Simulation summary

Within r2SCAN+rVV10, Nb1 W2 (Fd-3m) is found to have a density of states N(E) averaged over approximately EF ± 0.2 eV of 0.997 states/eV per atom.
Within RPA@r2SCAN, Rh2CuAl3 (P4/mmm) is found to have a formation energy per atom of -0.81 eV per atom.
Within DFT-PBEsol, ordered K2LiAl0.5Ga0.5P2 (I222) (under 4 GPa) is found to have a directional harmonic mean hole mass ⟨1/mh*⟩⁻¹ of 0.889 m_0.
Bi1 In2 N1 (P3m1) was studied in DFT-r2SCAN, where its volumetric mass density equals 7.809 g/cc, its mean nearest-neighbour (NN) spacing equals 2.497 Å, its cell parameter a equals 3.442 Å, its c equals 18.76 Å and its average Bi-site bond length (first coordination sphere) equals 3.458 Å.
ordered TaReS3Te0.5Se0.5 (Cm) was studied in r2SCAN+D3(BJ), where its V/N equals 20.0 A^3/atom.
Within HISS+SOC, Cu1 Ga1 Zr1 (P6_3/mmc) is found to have a V/N of 16.5 A^3/atom.
C1 Fe2 Ru1 Zn1 (P4/mmm) was studied in WC, where its V/N equals 11.3 A^3/atom.
Cl5 In1 Mg1 (Immm) was studied in MS0, where its absorption edge at α = 10 μm⁻¹ equals 3.617 eV, its optical reflectance for 589 nm light equals 9.068 %, its n(589 nm) equals 1.862, its extinction coefficient κ (λ = 589 nm) equals 0.000, its n(193 nm) equals 2.002 and its extinction coefficient κ (λ = 193 nm) equals 0.894.
Cr2 K1 O8 Rb1 Sr1 (R3m) ((0001) biaxial strain, ε = +4.5%) was studied in DD-PBE0, where its calculated smallest direct gap equals 6.320 eV.
Within r2SCAN+rVV10, Au2 Co1 Ga1 Sc4 (R-3m) is found to have a formation energy per atom of -0.63 eV per atom.
Within DFT-r2SCAN, Ag1 Al3 Co1 Ni1 (P4mm) is found to have a density of states N(E) averaged over approximately EF ± 0.4 eV of 0.299 states/eV per atom, an electron spin polarization in an energy window around EF of 9.43 %, a maximum spin magnetic moment on a single atom of 0.800 Bohr magnetons and an energy per atom referenced to the I4/mmm-ordered phase with 100% unlike pairs of -35.53 meV per atom.
Within DFT-HSE06, Hf1 Ir2 Sc1 (P4_2/mmc) (uniaxial [100] strain of +3.6%, laterally clamped) is found to have a total energy per atom referenced to zero strain of 10.74 meV per atom and a uniaxial tensile stress (negative in compression) of 7.066 GPa.